Computed values

## H2O adsorbed on amorphous Ta2O5 with 4.7 OH per nm², coverage 0.79 per nm², intact
r²SCAN+rVV10 results
remark: one small patch, and a learned potential made the glass; the surface is metastable, as it has a lower form
length of the shortest adsorbate-to-surface O-Ta bond: 2.28 angstrom
largest Δd(O-H) on adsorption: 0.012 angstrom

## adsorbed SO$_{2}$ on the distorted bare c-TaN(100) surface, coverage 0.65 per nm², intact
rev-vdW-DF2 results
remark: distant slab atoms move, so it may depend on the cell's size; the thin slab distorts; the surface is metastable, as it has a lower form
length of the shortest adsorbate-to-surface O-Ta bond: 2.11 angstrom

## OH adsorbed on bare Ta(110), coverage 0.81 per nm², intact
rev-vdW-DF2 results
remark: at best metastable, as a reacted form is lower in r2SCAN+rVV10
length of the shortest adsorbate-to-surface O-Ta bond: 2.21 angstrom

## CO$_{2}$ on Si-terminated TaSi$_{2}$(10-12)
rev-vdW-DF2 results
remark: the surface itself rearranges; some starts fell apart, so it may be short-lived
d(O_ads–Ta_surf), shortest: 2.08 angstrom
d(C_ads–Ta_surf), shortest: 2.24 angstrom
d(C_ads–Si_surf), shortest: 2.38 angstrom
d(O_ads–Si_surf), shortest: 1.73 angstrom
maximum O–C bond distance in the adsorbate: 1.36 angstrom